DFT results

## N-decorated O vacancy near the interface of amorphous HfO2 on amorphous InGa3Zn2O8, d_int = 0.2 Å (in a-HfO2, from interface #1)
HISS results
remark: one site in one model; a metastable level in HSE06; includes a wider rearrangement of the stack; the same calculation in HSE06 missed its lab check
ε(0/-1) − E_VBM, a-InGa3Zn2O8: 2.76 eV

## extra H atom at an interstitial site near the amorphous Al2O3/amorphous InGa3Zn2O8 interface, 0.6 Å from interface 1 in a-InGa3Zn2O8, bonded to 1 O for q = +1 and to 1 Zn for q = -1
HSE06 results
remark: one site in one model; one charge is only metastable; the glass itself may hold the carrier; this method missed its lab check
ε(+1/-1) − E_VBM, a-InGa3Zn2O8: 3.54 eV
energy from the +1/-1 transition level up to the amorphous InGa3Zn2O8 CBM: -0.68 eV
ε(+1/-1) − E_VBM, a-Al2O3: 3.28 eV
energy from the +1/-1 transition level up to the amorphous Al2O3 CBM: 2.15 eV